First-principles data

Ga on Si's site next to interstitial H in zinc-blende SiGe (F-43m) (an ordered alloy, net spin 1 μB at charge -1 and 0 μB at charge -2, in a metastable form at charge -1) was studied in HSE06 + one-dimensional multiphonon theory (remark: one charge is never the lowest (negative U); the pair isn't bound at some charges; depends on the cell's size; other routes probably dominate; such values missed their lab check badly, and real capture can be far faster), where its direct non-radiative multiphonon capture cross-section for electrons at 300 K, defect initially in charge state -1 equals 2e-21 cm², its direct non-radiative multiphonon capture cross-section for electrons at 150 K, defect initially in charge state -1 equals 1.7e-24 cm², its direct non-radiative multiphonon capture cross-section for electrons at 450 K, defect initially in charge state -1 equals 7.6e-20 cm², its C$_{n}$ (300 K, direct multiphonon capture, defect charge q = -1 before capture) equals 4.1e-14 cm³/s and its E$_{σ}$ for electron capture near 300 K, initial charge state q = -1 equals 0.25 eV.

Within HISS + one-dimensional multiphonon theory with HSE06 coupling, the ($\mathrm{Ge_{Si}}$ + $\mathrm{H_{i}}$) complex in β-trisilicon tetranitride (spin magnetic moments of 1 and 0 μB in charge states -2 and -3, respectively, metastable in charge state -2) (remark: it has rearranged away from the named sites; one charge is never the lowest (negative U); the pair isn't bound at some charges; the repulsion is overstated; such values missed their lab check badly, and real capture can be far faster) is found to have a direct non-radiative multiphonon capture cross-section for electrons at 300 K, defect initially in charge state -2 of 2.2e-20 cm².

The ($\mathrm{Zn_{Si}}$ + $\mathrm{Co_{i}}$) complex in c-elemental silicon (M$_{tot}$ = 0 μ_B at q = +1, M$_{tot}$ = 1 μ_B at q = 0) was studied in HISS + one-dimensional multiphonon theory with HSE06 coupling (remark: may be a broken-symmetry spin state; the spin is unsure; from an extrapolated curve; such values missed their lab check badly, and real capture can be far faster), where its direct MPE hole capture cross section at 300 K (initial charge 0) equals 3.3e-14 cm².

Within DD-r2SCAN + one-dimensional multiphonon theory with HSE06 coupling, the ($\mathrm{Ti_{Hf}}$ + $\mathrm{N_{i}}$) complex in monoclinic hafnium(IV) oxide (M$_{tot}$ = 1 μ_B at q = +2, M$_{tot}$ = 0 μ_B at q = +1) (remark: a lower electronic state was found; the host also self-traps holes; such values missed their lab check badly, and real capture can be far faster) is found to have a direct MPE hole capture cross section at 300 K (initial charge +1) of 5.9e-18 cm².

Within r2SCAN + one-dimensional multiphonon theory with HSE06 coupling, Sn on Zr's site in monoclinic ZrO2 (P21/c) (net spin 0 μB at charge 0 and 1 μB at charge -1) (remark: one charge is never the lowest (negative U); from an extrapolated curve; such values missed their lab check badly, and real capture can be far faster) is found to have a direct non-radiative multiphonon capture cross-section for electrons at 300 K, defect initially in charge state 0 of 4.3e-15 cm².

The ($\mathrm{Mg_{Al}}$ + $\mathrm{H_{i}}$) complex in corundum (aluminum(III) oxide) (spin magnetic moments of 1 and 0 μB in charge states -1 and -2, respectively, metastable in charge state -1) was studied in r2SCAN + one-dimensional multiphonon theory with HSE06 coupling (remark: one charge is never the lowest (negative U); the pair isn't bound at some charges; such values missed their lab check badly, and real capture can be far faster), where its direct non-radiative multiphonon capture cross-section for electrons at 300 K, defect initially in charge state -1 equals 7.3e-16 cm².

The ($\mathrm{O_{N}}$ + $\mathrm{v_{Ga}}$) complex in wurtzite gallium mononitride (M$_{tot}$ = 1 μ_B at q = -1, M$_{tot}$ = 0 μ_B at q = -2) was studied in r2SCAN + one-dimensional multiphonon theory with HSE06 coupling (remark: other routes probably dominate; such values missed their lab check badly, and real capture can be far faster), where its direct non-radiative multiphonon capture cross-section for electrons at 300 K, defect initially in charge state -1 equals 9.2e-21 cm².

Within r2SCAN + one-dimensional multiphonon theory with HSE06 coupling, Ir on Al's site in wurtzite AlN (P63mc) (net spin 2 μB at charge 0 and 3 μB at charge -1) (remark: depends on where the coupling is taken; such values missed their lab check badly, and real capture can be far faster) is found to have a direct non-radiative multiphonon capture cross-section for electrons at 300 K, defect initially in charge state 0 of 3.1e-18 cm².

Within r2SCAN + one-dimensional multiphonon theory with HSE06 coupling, the ($\mathrm{Si_{Hf}}$ + $\mathrm{v_{O}}$) complex in hafnium zirconate (HfZrO$_{4}$) (No. 7) (O position, neighbour shell 2 Hf + 1 Zr averaging 2.11 Å, spin moment 1 μB at q = -1, 0 μB at q = -2) (remark: it has rearranged away from the named sites; such values missed their lab check badly, and real capture can be far faster) is found to have a direct non-radiative multiphonon capture cross-section for electrons at 300 K, defect initially in charge state -1 of 2.7e-17 cm².

Within r2SCAN + one-dimensional multiphonon theory with HSE06 coupling, the ($\mathrm{S_{O}}$ + $\mathrm{v_{O}}$) complex in β-gallium sesquioxide (3-fold Ga-coordinated O site (mean distance 1.91 Å) and 3-fold Ga-coordinated O site (mean distance 1.91 Å), total magnetic moment 1 μB for q = +1 and 0 μB for q = 0, metastable configuration for q = 0) (remark: one charge is never the lowest (negative U); the host also self-traps holes; from an extrapolated curve; such values missed their lab check badly, and real capture can be far faster) is found to have a direct MPE hole capture cross section at 300 K (initial charge 0) of 4.4e-16 cm².

Within HISS + one-dimensional multiphonon theory with HSE06 coupling, Zn on Si's site in 4H-SiC (P63mc) (on the hexagonal site of Si, net spin 1 μB at charge -1 and 0 μB at charge -2) (remark: from an extrapolated curve; other routes probably dominate; such values missed their lab check badly, and real capture can be far faster) is found to have a direct MPE hole capture cross section at 300 K (initial charge -2) of 1.5e-17 cm².

The $\mathrm{Se_{Zn}}$ defect in zinc-blende ZnSe (No. 216) (M$_{tot}$ = 0 μ_B at q = +2, M$_{tot}$ = 1 μ_B at q = +1) was studied in DD-r2SCAN + one-dimensional multiphonon theory with HSE06 coupling (remark: a lower electronic state was found; the carrier changes its orbital on the way; such values missed their lab check badly, and real capture can be far faster), where its direct MPE hole capture cross section at 300 K (initial charge +1) equals 5.8e-19 cm².

Within HISS + one-dimensional multiphonon theory with HSE06 coupling, N on O's site next to a vacancy of Zn in wurtzite ZnO (P63mc) (net spin 0 μB at charge +3 and 1 μB at charge +2, in a metastable form at charge +2) (remark: it has rearranged away from the named sites; the same atoms are lower as another defect; one charge is never the lowest (negative U); from an extrapolated curve; such values missed their lab check badly, and real capture can be far faster) is found to have a direct non-radiative multiphonon capture cross-section for electrons at 300 K, defect initially in charge state +3 of 2.3e-14 cm².

F on O's site next to interstitial F in InGaZnO4 (P2/m) (with its cations ordered, on the O site with 2 Ga + 2 Zn neighbours at a mean 1.99 Å, net spin 2 μB at charge +2 and 1 μB at charge +1, in a metastable form at charge +1) was studied in DD-r2SCAN + one-dimensional multiphonon theory with HSE06 coupling (remark: from an extrapolated curve; such values missed their lab check badly, and real capture can be far faster), where its direct MPE hole capture cross section at 300 K (initial charge +1) equals 8e-19 cm².

Within DD-r2SCAN + one-dimensional multiphonon theory with HSE06 coupling, the $\mathrm{As_{Ge}}$ defect in rutile germanium(IV) oxide (M$_{tot}$ = 1 μ_B at q = 0, M$_{tot}$ = 0 μ_B at q = -1) (remark: one charge is never the lowest (negative U); near or past the s-wave limit, so it only shows fast capture; such values missed their lab check badly, and real capture can be far faster) is found to have a direct non-radiative multiphonon capture cross-section for electrons at 300 K, defect initially in charge state 0 of 2.1e-13 cm².

Within HSE06 + one-dimensional multiphonon theory, a vanadium dopant on a tin site in rutile tin(IV) oxide (No. 136) (M$_{tot}$ = 1 μ_B at q = +2, M$_{tot}$ = 0 μ_B at q = +1) (remark: the carrier changes its orbital on the way; from an extrapolated curve; such values missed their lab check badly, and real capture can be far faster) is found to have a direct MPE hole capture cross section at 300 K (initial charge +1) of 2.4e-21 cm², a direct MPE hole capture cross section at 450 K (initial charge +1) of 8.3e-20 cm², a hole trapping coefficient at 300 K via direct multiphonon emission, trap charge state +1 prior to capture of 2.4e-14 cm³/s and an E$_{a}$(σ$_{p}$) near 300 K, q = +1 before capture of 0.26 eV.